Calculations on ordered Ba1.5Sr0.5Sb [Immm] with optB88-vdW yield a calculated E_gap of 0.00 eV. Calculations on a 2D slab of Ti2Te2P (parallel bilayer, Te-on-Te stacking) with LDA (VWN) yield an electronic density of states near the Fermi level (within about 0.2 eV) of 0.477 states/eV per atom. Calculations on NbMoSe2S2 [P-6m2] (superlattice, 2/2 stacking) with PBE+D3(BJ) yield a calculated E_gap of 0.00 eV. With GGA-PBEsol, we obtain for HfTiZr2N4 [Pmm2] (superlattice, 2/2 stacking) an average distance between Ti and its 6 nearest neighbours of 2.187 angstrom. With GGA-PBE, we obtain for ordered ZnSe0.5S0.5 [P-4m2] a me* of 0.13 m0. With GGA-PBE, we obtain for HfZrGeSiS2 [Pmm2] (1 + 1 superlattice) a calculated E_gap of 0.00 eV. With PET-OMAD-S (machine-learned potential), we obtain for ScBN2 [P3m1] an enthalpy of formation of -0.84 eV atom⁻¹. Calculations on a 2D slab of molybdenum(IV) sulfide (parallel bilayer, S-on-S stacking) with PBE+D3(BJ) yield an E_vac − E_VBM of 5.70 eV.